Calculated properties

dissociation of adsorbed SiH<sub>4</sub> into adsorbed SiH<sub>3</sub> and H on N(CH<sub>3</sub>)<sub>2</sub>-precovered Mo(110) (4.5 N(CH<sub>3</sub>)<sub>2</sub> per nm²), 1.12 nm² cell by rev-vdW-DF2 (remark: the layer rearranges into a higher form than its reference, and a lower one may exist) => Si-H distance in the transition state (breaking bond) 1.93 Å, magnitude of the transition state's imaginary frequency (rigid slab) 348 cm-1, net Bader charge on the adsorbate in the transition state -0.73 e, zero-point correction to the forward barrier -0.05 eV
hydrogen transfer from adsorbed SiH<sub>3</sub> to the Si-terminated (10-11) surface of hexagonal MoSi<sub>2</sub> to form adsorbed SiH<sub>2</sub> by rev-vdW-DF2 => Si-H distance in the transition state (breaking bond) 1.77 Å, magnitude of the transition state's imaginary frequency (rigid slab) 15 cm-1, net Bader charge on the adsorbate in the transition state -0.18 e, zero-point correction to the forward barrier -0.02 eV